Simulation summary

According to SevenNet-l3i5 (machine-learned potential), tetragonal ordered Ba0.5Sr0.5O (P4/mmm) (remark: doubtful: the cell and its end members may not have kept one structure) has a mixing enthalpy with respect to Fm-3m BaO and Fm-3m SrO of 57.77 meV/atom.